Within rev-vdW-DF2//r2SCAN+rVV10, ZrCp(NMe2)3 adsorbed on amorphous SiO2 with 4.1 OH per nm² (coverage 0.69 per nm², intact) (remark: the same calculation in r2SCAN+rVV10 missed its lab check; one small patch, and a learned potential made the glass; the surface is metastable, as it has a lower form; at best metastable, as a reacted form is lower in r2SCAN+rVV10) is found to have a ΔE<sub>ads</sub> (negative means binding) of -1.22 eV.